DFT results

Compound  Space group  System  Method  Remark  Formation energy [eV per atom]
Ir2Sn  Pnma  -  PET-MAD-S 1.6 (machine-learned potential)  -  0.03
Nb4NiPdS8  P-1  -  DFT-PBEsol  -  -0.99
Ir3Co5Ni2  P3m1, #156  -  DFT-r2SCAN  doubtful: it includes the strain energy of another functional's geometry  0.08
TiWNi2Si2  P21/m  -  DFT-PBEsol  -  -0.68
Hf5NbRu4  P4/mmm, #123  -  GAM  doubtful: it includes the strain energy of another functional's geometry  -0.58
FeCuO  P4/nmm  -  DFT-HSE06  not the ground state; doubtful: it includes the strain energy of another functional's geometry  -0.62
Sc6GeTe2S3  C2, #5  -  PET-OMat-S (machine-learned potential)  -  -1.42
Bi2Sb4S4Te5  Cm, #8  two-dimensional crystal, 1 layer  PET-MAD-S 1.6+D3(BJ) (machine-learned potential)  -  -0.21
InGa3Al2AsSb5  P1  -  DFT-HSE06  -  -0.28
Tl2MnSiSe4  I-42m, #121  -  DFT-PBEsol  not the ground state  -0.40
Nb3W3PtAl  R3, #146  -  BEEF-vdW  -  -0.14
Sc7Ge2Te2  Imm2, #44  -  optB88-vdW  doubtful: it includes the strain energy of another functional's geometry  -0.82
Po6Bi2As4Se3  C2/m, #12  -  SCAN+rVV10  doubtful: it includes the strain energy of another functional's geometry  0.00
Cu7AuIn  Imm2, #44  -  PET-MAD-S 1.6 (machine-learned potential)  -  0.01
Ti2Cu3Al  P6_3/mmc, #194  -  DFT-r2SCAN  -  -0.28
YNiAl5  P4/mmm  -  DFT-r2SCAN  -  -0.48
MgHf4Zn5  P4/mmm, #123  -  PET-MAD-S 1.6 (machine-learned potential)  doubtful: it relaxed to a cell whose proportions differ from the given one's by over 8%  -0.21
In4PAs3  R-3m, #166  -  OFR2  doubtful: it includes the strain energy of another functional's geometry  -0.13
Hg5Se2Te3  I-4m2, #119  -  PBEsol+D3(BJ)  doubtful: it includes the strain energy of another functional's geometry  -0.05
K2TiBr4I2  C2/m  -  MS0  doubtful: it includes the strain energy of another functional's geometry  -1.53
Ba4AuPTeS  Pm, #6  -  DFT-r2SCAN  -  -1.60
Sc5CuS8  F-43m  -  DFT (LDA)  doubtful: it includes the strain energy of another functional's geometry  -1.90
TiMo3N4  P6_3/mmc, #194  -  DFT (LDA)  doubtful: it includes the strain energy of another functional's geometry  -1.34
Ca3AuIn3Ge2  P-62m  -  DFT-r2SCAN  -  -0.69